compound, symmetry, theory, remark, result, expt.
BaAg2TiSe3S, #1, r2SCAN+rVV10 and r2SCAN, signs depend on the cell's orientation, piezoelectric charge constant (d11) -0.7 pC/N; piezoelectric charge constant (d12) -3.4 pC/N; piezoelectric charge constant (d13) 2.4 pC/N; piezoelectric charge constant (d14) -2.2 pC/N; piezoelectric charge constant (d15) 6.4 pC/N; piezoelectric charge constant (d16) -1.9 pC/N, -
BaCrF5, #19, r2SCAN+U and HSE06, signs depend on the cell's orientation, piezoelectric charge constant (d14) 4.0 pC/N; piezoelectric charge constant (d25) 0.0 pC/N; piezoelectric charge constant (d36) 2.4 pC/N, -
CuZn3InS5, P1, r²SCAN, signs depend on the cell's orientation, piezoelectric charge constant (d31) 0.0 pC/N; piezoelectric charge constant (d32) 0.1 pC/N; piezoelectric charge constant (d33) -0.1 pC/N; piezoelectric charge constant (d34) 0.1 pC/N; piezoelectric charge constant (d35) -4.4 pC/N; piezoelectric charge constant (d36) 0.0 pC/N, -
AlZrSbO6, #102, r²SCAN, signs depend on the cell's orientation, piezoelectric charge constant (d15) -3.8 pC/N; piezoelectric charge constant (d31) -0.7 pC/N; piezoelectric charge constant (d33) 0.7 pC/N, -
CuAlGeS4, #82, r²SCAN, signs depend on the cell's orientation, piezoelectric charge constant (d14) 2.5 pC/N; piezoelectric charge constant (d15) 0.7 pC/N; piezoelectric charge constant (d31) -0.7 pC/N; piezoelectric charge constant (d36) 2.8 pC/N, -
ZnO, P3m1, r²SCAN, signs depend on the cell's orientation, piezoelectric charge constant (d15) 11.5 pC/N; piezoelectric charge constant (d22) 3.1 pC/N; piezoelectric charge constant (d31) 4.4 pC/N; piezoelectric charge constant (d33) -8.8 pC/N, -
Ba3ThSe7, #44, r2SCAN+rVV10 and r2SCAN, signs depend on the cell's orientation, piezoelectric charge constant (d15) 17.9 pC/N; piezoelectric charge constant (d24) 8.6 pC/N; piezoelectric charge constant (d31) 4.5 pC/N; piezoelectric charge constant (d32) 0.8 pC/N; piezoelectric charge constant (d33) -4.5 pC/N, -
Al2SnO4, Ama2, r²SCAN, signs depend on the cell's orientation, piezoelectric charge constant (d15) 11.6 pC/N; piezoelectric charge constant (d24) 52.0 pC/N; piezoelectric charge constant (d31) 1.9 pC/N; piezoelectric charge constant (d32) 6.6 pC/N; piezoelectric charge constant (d33) 1.3 pC/N, -
silver zinc iodide (Ag2ZnI4), #31, r2SCAN+rVV10 and r2SCAN, signs depend on the cell's orientation, piezoelectric charge constant (d15) 19.3 pC/N; piezoelectric charge constant (d24) 20.6 pC/N; piezoelectric charge constant (d31) 10.7 pC/N; piezoelectric charge constant (d32) 2.6 pC/N; piezoelectric charge constant (d33) -8.9 pC/N, -
TeSe2, #4, r2SCAN+rVV10 and r2SCAN, signs depend on the cell's orientation, piezoelectric charge constant (d34) -36.5 pC/N; piezoelectric charge constant (d36) 18.0 pC/N, -
bismuth silicon oxide (Bi12SiO20), #197, r²SCAN, signs depend on the cell's orientation, piezoelectric charge constant (d14) 59.6 pC/N, "piezoelectric coefficient d14 = 40 pC/N (cubic, single crystal)"
MgHg2CdTe4, #121, r2SCAN+rVV10 and r2SCAN, signs depend on the cell's orientation, piezoelectric charge constant (d14) 4.7 pC/N; piezoelectric charge constant (d36) 6.5 pC/N, -